Calculated properties

Formula  Symmetry  Case  Method  Remark  Result
bare (0001) face of ruthenium  -  reaction Ta(NMe2)5 → C10H29N5Ta* + H* (by C-H scission; Ta(NMe2)5 = pentakis(dimethylamido)tantalum) at a full inhibitor layer of acetylacetone (enol) (bound by Hacac → C5H7O2* + ½ H2; 2.5 per nm²), less one molecule per cell,, simulation cell cross-section 1.57 nm²  r²SCAN+rVV10  not checked against measurements; a product has no bond to the surface, and might desorb  reaction energy (from the separated reactants to the adsorbed products) -0.70 eV
amorphous In-Ga-O with In:Ga = 1:2  -  Ga atom (bonded to 5 O; 3.58 Å from the defect) at interstitial H (charge +1; as a hydroxyl; nearest metals Ga at 2.4 Å, Ga at 2.5 Å, In at 2.6 Å, In at 2.9 Å and In at 3.1 Å)  r2SCAN meta-GGA  not checked against measurements; a learned potential made the glass; without the cell's charged background, about 0.2 eV higher per unit of positive charge; with the core hole its sign may differ  initial-state Ga 1s binding-energy shift (relative to its element's mean in the defect-free film) 0.04 eV; initial-state Ga 1s binding-energy shift (relative to the same atom without the defect) -0.07 eV
O-deficient orthorhombic Pca2_1 HfO$_{2}$ with uncompensated vacancies on 6.25% of the O sites  -  free of stress, Hf$_{32}$O$_{60}$ per cell, coherent 180° polarization switching through the tetragonal (t) phase  DFT (PBEsol)  not checked against measurements  switching barrier 70.4 meV per formula unit; energy of the reversed state relative to the start, with the dopants left in place 0.1 meV per formula unit; spontaneous polarization (half the charge switched along c) 57.1 μC/cm²
Si(100)-(2×1), with one H on each dimer atom  -  band of the twist of CH2 bonded to C and Si (mixed with the rock of CH3 bonded to C; the lower in wavenumber of 2 such; one mode per cell) at the reacting site after the step Si-H* + Si(nPr)Cl3 → Si-Si(nPr)Cl2* + HCl, 1.2 nm² cell  DFT (PBEsol)  not checked against measurements; the product may have lower forms; rough, from few k-points  infrared intensity (per cell, summed over both in-plane directions) 3.8 km/mol
gas-phase reaction IrCl(CO)2 → IrCl(CO) + CO  -  -  PBE0-D3(BJ)  not checked against measurements; spin-orbit coupling is treated only roughly  bond dissociation enthalpy at 298 K 264.9 kJ/mol; reaction entropy at 298 K and 1 bar 151 J/(mol K)
amorphous InGaZnO$_{4}$ with a low mass density of 4.75 g cm⁻³  -  In atom (with a share of the trapped electrons; neighbours O at 2.14, 2.14, 2.20 and 2.31 Å; nearest metal Ga at 2.78 Å; 1.9 Å from the defect) at an O vacancy (charge 0; the missing O was bonded to 1 In, 1 Ga and 1 Zn; nearest metals Ga at 1.5 Å, In at 1.9 Å, Zn at 2.2 Å, Ga at 3.3 Å and Ga at 3.4 Å)  r2SCAN meta-GGA  a learned potential made the glass  gain of s electrons in the atom's sphere (relative to the same atom without the defect) 0.10
amorphous In-Ga-O with In:Ga = 1:1  -  O atom (bonded to 1 In and 2 Ga; to 2 In and 2 Ga without the defect; 2.76 Å from the defect) at an O vacancy holding one H (charge -1; as H on metal; the missing O was bonded to 2 In and 1 Ga; nearest metals Ga at 1.7 Å, In at 2.3 Å, In at 2.4 Å, Ga at 3.1 Å and In at 3.2 Å)  r2SCAN meta-GGA  not checked against measurements; a learned potential made the glass; metals trap two of the electrons, and in HSE06 such forms are almost never as stable as charge +1; without the cell's charged background, about 0.2 eV higher per unit of positive charge; with the core hole its sign may differ  initial-state O 1s binding-energy shift (relative to its element's mean in the defect-free film) 0.58 eV; initial-state O 1s binding-energy shift (relative to the same atom without the defect) 0.03 eV
adsorbed CH$_{3}$Br on the Si termination of C49-TiSi$_{2}$(021) (indexed with a < c < b)  -  -  detailed balance with unit sticking on optB88-vdW//rev-vdW-DF2  the same calculation in rev-vdW-DF2 missed its lab check on binding energies  log10 of the desorption rate constant in s⁻¹ (200 °C) 11.4; log10 of the desorption rate constant in s⁻¹ (300 °C) 12.0; log10 of the desorption rate constant in s⁻¹ (400 °C) 12.4
single Sn atom inserted into an amorphous SiCN:H network with 39 at.% H  -  charge: 0, configurational average over supercells  r2SCAN meta-GGA  the glass is a bond-switching model; an electronic state is unsure  Bader charge of Sn (at the transition state of migration) 0.44 e; net spin moment (at the transition state of migration) 0.5 μB; distance from Sn to its nearest atom (at the transition state of migration) 2.11 Å; strain energy of the glass (at the transition state of migration) 2.75 eV
isolated neutral Si–Ca atom pair  -  lowest-lying state found, central collision (b = 0), energy in the centre-of-mass frame  scalar-relativistic PBE0  not checked against measurements  distance of closest approach (at 1000 eV) 0.4326 Å; distance of closest approach (at 3000 eV) 0.273 Å
aqueous [Ru(C$_{6}$H$_{5}$O$_{7}$)(OH)(H$_{2}$O)$_{2}$]⁻ ion  -  octahedral, doublet, ligand bound by 1 alcohol O and 2 carboxyl O, protonated at carboxyl O; ligand, in any protonation state: citrate  B3LYP-D4/C-PCM with no outer waters  -  highest harmonic wavenumber 3808 cm-1
(10$\bar{1}$0) facet of LaCl$_{3}$  -  reaction La* + 3 Cl* + 3 H2(g) → La vacancy + LaH3(g) + 3 HCl(g) at a top La atom (originally bonded to 8 Cl), 1.96 nm^2 surface supercell  r²SCAN+rVV10  this method missed its lab check on which materials etch  overall reaction energy per atom removed 12.45 eV
AlCl3 adsorbed on bare 4H-SiC(11-20)  -  coverage 0.93 per nm², intact  ωB97M-V//r²SCAN+rVV10  the same calculation in r2SCAN+rVV10 missed its lab check  adsorption energy (against half a free Al2Cl6 molecule) -3.03 eV
beta-trisilicon tetranitride  -  carbon-vacancy pair (C$_{Si}$–v$_{N}$), charge 0, spin 1/2, on the N site with 3 Si at a mean 1.73 Å, about Cs symmetry, nucleus: Si with 4 N at 1.73 to 1.74 Å, 5.17 Å from the atom with the most spin, mean of 2 alike  r²SCAN on HSE06 geometries  -  net spin on the atom (in its Voronoi cell) 0.002 electrons
isolated neutral Mg–Cu atom pair  -  lowest-lying state found, central collision (b = 0), energy in the centre-of-mass frame  scalar-relativistic MP2  not checked against measurements  distance of closest approach (at 1 eV) 1.806 Å; distance of closest approach (at 3 eV) 1.642 Å; distance of closest approach (at 10 eV) 1.382 Å; distance of closest approach (at 30 eV) 1.126 Å; distance of closest approach (at 100 eV) 0.876 Å; distance of closest approach (at 300 eV) 0.656 Å
single Pt-for-Co substitution 2.1 Å under the mixed Al–Co termination of CoAl(110)  -  -  rev-vdW-DF2  -  height of Pt above the clean surface's top atoms -2.10 Å; displacement of Pt from the lattice site 0.04 Å; distance from Pt to the nearest Al 2.53 Å; distance from Pt to the nearest Co 2.78 Å; Bader charge of Pt -2.46 e; largest displacement of a host atom 0.17 Å
gaseous SiF4(PMe3)⁻  -  doublet, in loosely held pieces, anion of: tetrafluoro(trimethylphosphine)silicon  ωB97X-D3(BJ)  the ion is at best metastable  zero-point energy 3.380 eV
perovskite SrHfO3 with 1 Mg for Hf and 2 La for Sr in 8 formula units  -  lowest arrangement found, stress-free, space group P1, pseudocubic axes a ≤ b ≤ c  DFT (PBEsol)  the same calculation in r2SCAN+rVV10 missed its lab check  soft-mode frequency along a 135 cm-1; soft-mode frequency along b 146 cm-1; soft-mode frequency along c 227 cm-1; soft-mode share of the ionic permittivity along a 0.12; soft-mode share of the ionic permittivity along b 0.12; soft-mode share of the ionic permittivity along c 0.10
YMg$_{4}$Cu  Cmmm  r²SCAN geometry, c < a < b setting  r²SCAN with spin–orbit coupling + Boltzmann transport with a constant mean free path  the same calculation in r2SCAN missed its lab check; so anisotropic that a polycrystal's value can lie far from the mean  apparent carrier density from the size of the mean Hall coefficient at 295 K 5.52 ×10²² cm⁻³; Hall mobility at 295 K per nm of mean free path 0.559 cm²/(V s)
B1 magnesia  -  vacancy-assisted diffusion of substitutional chlorine on oxygen sites, path: the lowest for long-range travel, charge +1  HSE06 hybrid DFT  a rival form or path lies close; not checked against measurements  lowest principal value of the saddle's elastic dipole less the ground state's orientation average (positive if it expands the crystal) 6.7 eV; middle principal value of the saddle's elastic dipole less the ground state's orientation average (positive if it expands the crystal) 8.9 eV; highest principal value of the saddle's elastic dipole less the ground state's orientation average (positive if it expands the crystal) 18.8 eV
alpha-quartz silicon dioxide  -  aluminum-fluorine pair (Al$_{Si}$–F$_{i}$), charge +1, spin 1/2, about C1 symmetry, nucleus: Si with 4 O at 1.60 to 1.62 Å, 3.63 Å from the atom with the most spin  DD-PBE0 on HSE06 geometries  a lower, rearranged state exists; HSE06, which gave the structure, may spread the hole too far  net spin on the atom (in its Voronoi cell) -0.002 electrons
the gas-phase reaction YHCl2 → YCl2 + H  -  -  ωB97M-V//PBE0-D3(BJ)  not checked against measurements  bond dissociation enthalpy at 298 K 302.8 kJ/mol; Gibbs energy of reaction at 298 K and 1 bar 272 kJ/mol; Gibbs energy of reaction at 500 K and 1 bar 251 kJ/mol; Gibbs energy of reaction at 700 K and 1 bar 229 kJ/mol
vitreous SrTiO$_{3}$  -  reaction Ti-O + H2O → Ti-OH + H-O of one molecule with one Ti-O bond, at one 1.8 Å bond picked for a low transition state, with the attacked Ti bonded to 5 O, and the leaving O to 1 Ti and 3 Sr at angles of 100°, 100° and 106° to the bond, with the molecule beside it, before it reacts  r²SCAN+rVV10  a learned potential made the glass; other bonds change too  Bader charge of the attacked Ti 2.23 e; Bader charge of the leaving O -1.29 e; Bader charge of the molecule's O -1.38 e; Bader charge of the transferred H 0.64 e
amorphous In-Ga-O with In:Ga = 3:1  -  In atom (bonded to 5 O and 1 H; to 5 O without the defect; 1.92 Å from the defect) at interstitial H (charge -1; as H on metal; nearest metals In at 1.8 Å, In at 1.9 Å, Ga at 2.8 Å, Ga at 3.2 Å and In at 3.5 Å)  r2SCAN meta-GGA  not checked against measurements; a learned potential made the glass; usually not the lowest form at this charge; without the cell's charged background, about 0.2 eV higher per unit of positive charge; with the core hole its sign may differ  initial-state In 1s binding-energy shift (relative to its element's mean in the defect-free film) 0.13 eV; initial-state In 1s binding-energy shift (relative to the same atom without the defect) -0.11 eV
amorphous Al2O3 with 7.2 OH per nm²  -  Mo(CO)6 adsorbed on a full inhibitor layer of 2,2,6,6-tetramethyl-3,5-heptanedione (enol) (bound by Hthd + OH* → C11H19O2* + H2O; 1.8 per nm²), less one molecule per cell,, 1.11 nm² cell  rev-vdW-DF2//r²SCAN+rVV10  not checked against measurements; one patch of a glass that a learned potential made; the slab has a lower form  molecular adsorption energy (negative if bound) -0.56 eV
HfO$_{2}$ in the polar orthorhombic Pca2_1 phase  -  (011) film, ε$_{xx}$ = ε$_{yy}$ = -2%  r²SCAN+rVV10  -  volume per cation site 32.37 Å³; mean polar displacement of the anions from their fluorite sites 0.298 Å; mean in-plane stress (positive if tensile) -8.5 GPa
gaseous SnH  -  name: tin monohydride  ωB97M-V without VV10//ωB97X-D3(BJ)  not checked against measurements  mean static electronic polarizability 8.50 Å³
tetragonal (P42/nmc) Hf0.5Zr0.5O2 with In on 6.25% of the cation sites and Ta on 6.25% of the cation sites  -  stress-free, one quasi-random Hf14Zr14In2Ta2O64 cell  r²SCAN+rVV10  not checked against measurements  Hill bulk modulus 199 GPa; Hill shear modulus 55 GPa
(10$\bar{1}$0) face of GaN with no preadsorbed species  -  etch step *NH2 + *NH → *N + NH3(g) (NH3 forming from NH2 and a neighbouring NH; once the site has reacted with 3 HCl), supercell cross-section 0.99 nm²  r²SCAN+rVV10  not checked against measurements; may include halogens' moves to other cations; other bonds change too; the initial surface may have a lower form  reaction energy (to the separated products, at the best site found) 3.13 eV
gaseous Si(SiH3)F2⁺  -  singlet, cation of: difluoro(silyl)silicon  ωB97X-D3(BJ)  -  Si-Si distance 2.379 Å; Si-F distance (center to ligand) 1.548 Å; F-Si-F angle (at the central atom) 112 degrees; F-Si-Si angle (at the central atom) 124 degrees
wolfram  Im$\bar{3}$m  bound vacancy–helium pair, He adjacent to 14 W  r2SCAN meta-GGA  rough, from a coarse k-mesh  relaxation volume -3.5 Å³
first transition state in the aqueous cleavage of the Si-N bond of Si(OH)3-NHSiF3 (a cluster model of silicon nitride) by acid hydrolysis with H3O⁺  -  3 further explicit waters, etchant at 1 mol/L, associative path; at this point: Si-O forms  ωB97M-V/SMD//B3LYP-D4  -  Si-N Wiberg bond order (bond to the leaving group) 0.49; intrinsic atomic orbital charge on the central Si 1.91 e; intrinsic atomic orbital charge on the leaving N -1.01 e; Si-O Wiberg bond order (forming bond) 0.08